Calculated properties

## SrRu2O6 [P-31m]
LDA results
mean atomic volume: 12.9 Å³ per atom

## Cd2SiTe4 [I-42m]
DD-r²SCANH results
calculated minimum direct energy gap: 2.712 eV

## monoclinic Au₂CaSiSTe₃ [Cm]
r²SCAN results
remark: doubtful
⟨ε_∞⟩: 9.784
isotropically averaged refractive index n(λ → ∞): 3.128

## orthorhombic ZnCu₂SiSe₂Te₂ [Fmm2], uniaxial strain ε = -2% along [001]
SCAN results
calculated minimum direct energy gap: 0.395 eV

## rhombohedral lithium copper hafnium bromide (LiCuHfBr₆) [R3], +2.25% shear, axes [11̄00] and [0001]
rVV10 results
strain-induced change in total energy: 0.240 meV atom⁻¹
shear stress: 0.126 GPa

## Ba3CaSe4 [P4/mmm], -4.5% uniaxial strain along [110]
PBEsol results
mean atomic volume: 31.9 Å³ per atom

## cubic niobium iron phosphide (NbFeP) [F4̄3m]
DD-RSH-CAM results
calculated VBM–CBM gap: 1.08 eV

## trigonal rubidium lithium aluminum fluoride (Rb₂LiAlF₆) [P3̄m1], (112̄0) biaxial strain, ε = -1%
PBEsol results
remark: without LO-TO splitting
highest phonon wavenumber at q = 0 (without LO–TO splitting): 699 cm⁻¹

## tetragonal yttrium ruthenium germanide (YRu₂Ge₂) [I4/mmm], in the CaRu₂Ge₂ lattice
HISS results
calculated VBM–CBM gap: 0.00 eV

## tetragonal Fe-Sn compound Fe₄Sn₃ [I4/mmm]
r²SCAN results
ΔE_f: 0.20 eV/atom

## hexagonal zirconium nickel silicide (ZrNi₃Si₂) [P6/mmm]
r²SCAN results
remark: doubtful
shear modulus (VRH average): 119.5 GPa
polycrystalline Young's modulus (Hill): 298.0 GPa
elastic stiffness constant C11: 341.0 GPa
elastic stiffness constant C12: 100.6 GPa
elastic stiffness constant C13: 116.3 GPa
elastic stiffness constant C33: 430.8 GPa

## triclinic NbCsOBrCl₃ [P1]
r²SCAN-L results
remark: doubtful
conduction-band effective mass: 3.53 m0